First-principles data

one gallium atom replacing a host atom 4.0 Å beneath the (0001) face of ferromagnetic cobalt | RPBE on rescaled rev-vdW-DF2 geometries (remark: the same calculation in rev-vdW-DF2 missed its lab check on pure metals) | substitution energy (Ga taken from gaseous GaH3 minus 3/2 H2, Co returned to ferromagnetic solid Co): -1.41 eV
interstitial O at the metastable form of the coincidence interface of Si-terminated NiSi2(111) with O-terminated α-quartz SiO2(0001), one solute atom per 0.88 nm², matched at 7:4 surface cells, rotated by 19.1°, SiO2 strained by 2.4% and 2.4% | RPBE (remark: not checked against measurements; an idealized interface, with no sites tried inside the SiO2; the partner has distorted; the clean interface may be only metastable) | segregation energy from an interstitial site in bulk NiSi2 (negative if bound) (most stable site): -3.08 eV